DFT results

When an As dangling bond (backed by two Ga and one As) near the interface of Al2O3 on As-terminated GaAs(001) (1.6 Å into the GaAs from interface 2, the lower As-terminated (001) face of GaAs against Al2O3, total charge 0, reaction: As-H → H in one of that atom's back bonds) is calculated with HISS (remark: one path at one site in one model; the bonds that change differ from those named; the reactants have a lower arrangement; not checked against measurements), the energy of the initial state relative to the neutral passivated site alone is 0.27 eV.